{"compound": "RuIrGa2", "space_group": "No. 123", "method": "r2SCAN", "position of the reflectivity dip [nm]": 680, "R_min at the reflectivity dip [%]": 33}
{"compound": "NiAl2", "space_group": "No. 140", "method": "r2SCAN", "position of the reflectivity dip [nm]": 470, "R_min at the reflectivity dip [%]": 47}
{"compound": "La2HfPt4Si3", "space_group": "No. 115", "method": "r2SCAN", "position of the reflectivity dip [nm]": 530, "R_min at the reflectivity dip [%]": 38}
{"compound": "LaPdAgAu", "space_group": "No. 160", "method": "r2SCAN", "position of the reflectivity dip [nm]": 500, "R_min at the reflectivity dip [%]": 44}
{"compound": "SrNi", "space_group": "No. 63", "method": "r2SCAN", "position of the reflectivity dip [nm]": 600, "R_min at the reflectivity dip [%]": 46}
{"compound": "Ba4Ta3VO12", "space_group": "Im-3m", "method": "r2SCAN+U", "position of the reflectivity dip [nm]": 590, "R_min at the reflectivity dip [%]": 4}
{"compound": "ordered LaMg0.5Zn2.5", "space_group": "No. 63", "method": "r2SCAN", "position of the reflectivity dip [nm]": 650, "R_min at the reflectivity dip [%]": 56}
{"compound": "Ti6Sb2S", "space_group": "No. 189", "method": "r2SCAN", "position of the reflectivity dip [nm]": 410, "R_min at the reflectivity dip [%]": 46}